Calculations on hexagonal LaNiSb (P6$_{3}$/mmc, no. 194) with r2SCAN meta-GGA yield an unscreened free-carrier plasma energy ħω_p of 2.21 eV, an unscreened plasma energy (minimum over polarisation directions) of 1.35 eV, a first (lowest) plasmon energy of 13.06 eV, an opaque-surface solar absorptance α$_{sol}$ of 55 %, a visible light transmittance of a 10 nm film of 37 % and a spectral extent of optical hyperbolicity of 0.11 eV.

With r2SCAN meta-GGA, we obtain for tetragonal Sc$_{3}$FeZn$_{2}$ (P4/mmm, no. 123) an unscreened free-carrier plasma energy ħω_p of 4.43 eV, an unscreened plasma energy (minimum over polarisation directions) of 3.51 eV, a first (lowest) plasmon energy of 13.55 eV, an opaque-surface solar absorptance α$_{sol}$ of 46 %, a visible light transmittance of a 10 nm film of 35 % and a spectral extent of optical hyperbolicity of 0.00 eV.

With r2SCAN meta-GGA, we obtain for Rb2CeNpO6 (Fm-3m) a cell volume per atom of 16.3 Å³ per atom.

With r2SCAN meta-GGA, we obtain for tetragonal NbV$_{3}$Mo$_{4}$ (P4/mmm, no. 123) an average Bader charge of Nb of 0.49 e, an average Bader charge of V of 0.66 e and an average Bader charge of Mo of -0.62 e.

With r2SCAN+U, we obtain for trigonal K$_{3}$USi$_{2}$O$_{8}$ (P$\bar{3}$m1, no. 164) an energy above the convex hull of 48 meV atom⁻¹ and a mass per unit volume of 4.02 g/cm³.

With r2SCAN meta-GGA, we obtain for triclinic KAmHP$_{3}$O$_{10}$ (P$\bar{1}$, no. 2) an energy above the convex hull of 0.0 meV atom⁻¹, a cohesive energy of 5.26 eV/atom, a mass per unit volume of 4.12 g/cm³ and an E$_{form}$ (SOC) of -2.511 eV/atom.

Calculations on monoclinic C$_{16}$H$_{11}$BrO (Pc, no. 7) with r2SCAN+rVV10 yield a shortest C–H bond length of 1.08 angstrom, a shortest C–O bond length of 1.23 angstrom, a shortest C–C bond length of 1.35 angstrom and a shortest C–Br bond length of 1.90 angstrom.

Calculations on tetragonal Zr$_{4}$TaRu$_{5}$ (P4/mmm, no. 123) with r2SCAN meta-GGA yield a cell volume per atom of 17.0 Å³ per atom.